First-principles data

a Si vacancy near the SiO$_2$/4H-SiC(11$\bar{2}$0) interface (0.7 Å into the 4H-SiC from interface 1, at a site bonded to 3 C + 1 O) was studied in HISS (remark: one site in one model; a metastable level in HSE06; the same calculation in HSE06 missed its lab check), where its thermodynamic transition level ε(-2/-3) relative to the 4H-SiC valence band maximum equals 3.51 eV. C_i near the Al$_2$O$_3$/4H-SiC(0001) interface (4.4 Å into the 4H-SiC from interface 1, the Si face, (0001), of 4H-SiC against Al2O3, bonded to 1 C + 2 Si at charge +2, bonded to 1 C + 3 Si at charge -2) was studied in r2SCAN (remark: one site in one model; the same calculation in HSE06 missed its lab check), where its thermodynamic transition level ε(+2/+1) relative to the 4H-SiC valence band maximum equals 0.60 eV, its thermodynamic transition level ε(+1/0) relative to the 4H-SiC valence band maximum equals 1.20 eV, its thermodynamic transition level ε(0/-1) relative to the 4H-SiC valence band maximum equals 1.99 eV and its thermodynamic transition level ε(-1/-2) relative to the 4H-SiC valence band maximum equals 2.38 eV.